Pb3Bi2Te6 in R-3m
functional: HSE06
theoretical least direct gap: 1.00 eV
theoretical band gap with spin-orbit coupling: 0.00 eV

ThMgZn in P-62m
functional: r²SCAN
electrons per atom (filled shells, Th 6d): 3.6
band centre from the Fermi level (filled shells, Th 6d): -1.73 eV
electrons per atom (filled shells, Th 5f): 0.4
band centre from the Fermi level (filled shells, Th 5f): -1.09 eV
electrons per atom (filled shells, Zn 3d): 9.9
band centre from the Fermi level (filled shells, Zn 3d): -7.30 eV

lithium cobalt palladium fluoride (LiCoPdF₆) in P4₂nm
functional: r2SCAN+U shifted to the HSE06 gap
refractive index at long wavelengths: 1.86
electronic permittivity: 3.45
refractive index at 589 nm: 1.96
birefringence at long wavelengths: 0.061
birefringence at 589 nm: 0.535
onset of direct absorption at 1 per μm: 1.65 eV

intermetallic Cu₂InSn in Amm2
functional: r²SCAN
states at Fermi level with spin-orbit coupling: 0.30 per eV per atom

intermetallic Ca₃Au₉Zn₂ in Immm
functional: r²SCAN
colour CIELAB (L*): 85
colour CIELAB (a*): -2
colour CIELAB (b*): 7
colour CIELAB (C*): 8

C13H12F3NO2 in P21
functional: r2SCAN+rVV10
electrons per atom (filled shells, C 2p): 2.6
band centre from the valence band top (filled shells, C 2p): -4.67 eV
electrons per atom (filled shells, H 1s): 0.7
band centre from the valence band top (filled shells, H 1s): -5.02 eV
electrons per atom (filled shells, O 2p): 4.4
band centre from the valence band top (filled shells, O 2p): -3.71 eV

intermetallic NiRh₂Zn in I-4m2
functional: r²SCAN
states at the Fermi level: 0.87 per eV per atom

Mn2Pt9Al in P4/mmm
functional: r²SCAN
nearest neighbours (Pt–Al): 2.74 Å
nearest neighbours (Pt–Pt): 2.74 Å
nearest neighbours (Mn–Pt): 2.76 Å

Y4Mg3Ru in P4/mmm
functional: r²SCAN
resistivity times mean free path along worst axis: 19.4 ×10⁻¹⁶ Ω m²
spin polarisation of current: -3 %

PuICl in P3m1
functional: r2SCAN+rVV10
sizes of spin moments (with spin-orbit coupling, Pu): 5.04 μB
net spin moment (with spin-orbit coupling): 5.86 μB per formula unit

intermetallic Sc₃Rh₂Au in P4/mmm
functional: r²SCAN
resistivity times mean free path along worst axis: 15.2 ×10⁻¹⁶ Ω m²

intermetallic HfTiMnRu in F-43m
functional: r²SCAN
electrons per atom (filled shells, Ru 4d): 7.4
band centre from the Fermi level (filled shells, Ru 4d): -2.79 eV

AsCdNaO₄ in Pnma
functional: r²SCAN
electron density of states mass: 0.36 m_e
effective density of conduction states at 300 K: 5.5e+18 per cm³
distance to the next conduction band: 1.49 eV
hole mass: 3.5 m_e
hole density of states mass: 4.2 m_e
effective density of valence states at 300 K: 2.2e+20 per cm³

lithium lead hafnium sulfide (Li₂Pb₃HfS₆) in C2/m
functional: r²SCAN
hole mass (at 2° from [101]): 0.22 m_e
hole mass (at 3° from [10−1]): 0.40 m_e
hole mass (along b): 0.42 m_e

Au2GeTe3 in Cmc21
functional: r2SCAN+rVV10
nearest neighbours (Ge–Te): 2.60 Å
nearest neighbours (Au–Te): 2.69 Å

Nd6CdSi2S14 in P3
functional: r²SCAN
distance to the next valence band: 0.05 eV

calcium yttrium silver telluride (CaYAgTe₃) in C2/m
functional: r2SCAN + spin-orbit coupling
valence spin splitting: 0.00 meV
valence spin splitting coefficient α: 0.00 eV Å
conduction spin splitting: 0.00 meV
conduction spin splitting coefficient α: 0.00 eV Å

NPtSbSr₂ in P4/mmm
functional: r2SCAN+rVV10
nearest neighbours (Pt–N): 1.88 Å
nearest neighbours (Sr–N): 2.84 Å
nearest neighbours (Sr–Sb): 3.40 Å

strontium iron platinum oxide (Sr₃Fe₂PtO₉) in P-3m1
functional: r2SCAN+U
colour CIELAB (L*): 56
colour CIELAB (a*): 5
colour CIELAB (b*): 13
colour CIELAB (C*): 14

Sr2Pd5Cu2Sb in P4/mbm
functional: r²SCAN
interband ε2 (0.5 eV): 34
interband ε2 (0.75 eV): 20
interband ε2 (1 eV): 18
interband ε2 (1.25 eV): 26
interband ε2 (1.5 eV): 27
interband ε2 (2 eV): 24

Fe₉O₃₂P₈ in P-1
functional: r2SCAN+U
distance to the next valence band of its spin: 0.79 eV
distance to the valence top of the other spin: 0.40 eV

F₁₂P₂Pb in P-4m2
functional: r2SCAN+rVV10
volume: 14 Å³ per atom

Sr2YWO6 in P21/c
functional: HSE06
theoretical least direct gap: 1.19 eV

GeO₅Pb₃ in P2₁
functional: r2SCAN shifted to the HSE06 gap
refractive index at long wavelengths: 2.21
electronic permittivity: 4.89
refractive index at 589 nm: 2.31
birefringence at long wavelengths: 0.069
birefringence at 589 nm: 0.083
Abbe number: 17

lithium uranium tin telluride (Li₃USn₂Te₆) in C2/m
functional: r2SCAN+rVV10
theoretical band gap: 0.1 eV

cerium copper tin sulfide (Ce₃CuSnS₇) in P6₃
functional: r²SCAN
shear modulus: 24.9 GPa
Young's modulus: 64.8 GPa
Poisson ratio: 0.30
density: 4.95 g/cm³
hydrostatic bulk modulus: 50.5 GPa
universal anisotropy index: 2.6
measured: density = 5.059 g/cm³ (hexagonal, calculated from X-ray cell)

intermetallic NbNi₄Al₅ in P4/mmm
functional: r²SCAN
shear modulus: 90.1 GPa
Young's modulus: 230 GPa
Poisson ratio: 0.28
density: 6.05 g/cm³
hydrostatic bulk modulus: 171 GPa
universal anisotropy index: 0.73

intermetallic Sc₃Mg₃Pt₂Au in P-62m
functional: r²SCAN
field gradient Vzz (Sc): 2.06 ×10²¹ V/m²
field gradient's asymmetry (Sc): 0.19
quadrupole coupling size (Sc): 11.0 MHz
highest NQR line (Sc): 2.34 MHz
field gradient Vzz (Mg): -0.46 ×10²¹ V/m²
field gradient's asymmetry (Mg): 0.32

ordered SrMg₀.₅Zn₃.₅ in P-4m2
functional: r²SCAN
interband ε2 (0.5 eV): 69
interband ε2 (0.75 eV): 40
interband ε2 (1 eV): 25
interband ε2 (1.25 eV): 19
interband ε2 (1.5 eV): 20
interband ε2 (2 eV): 10

C₁₂H₁₂N₂O₅ in P-1
functional: r2SCAN+rVV10
electrons per atom (filled shells, N 2p): 2.2
band centre from the valence band top (filled shells, N 2p): -7.30 eV

FeO₂₄Sb₃V₆ in R3
functional: HSE06
theoretical band gap: 3.7 eV

silver cadmium zinc fluoride (AgCd₂ZnF₈) in P-1
functional: r2SCAN shifted to the HSE06 gap
refractive index at long wavelengths: 1.62
electronic permittivity: 2.63
refractive index at 589 nm: 1.67
birefringence at long wavelengths: 0.137
birefringence at 589 nm: 0.199
Abbe number: 11